DFT results

Al2 C2 Mo1 Nb3 [P3m1]; rMGGAC; density of states within about 0.2 eV of the Fermi energy 0.353 states/eV per atom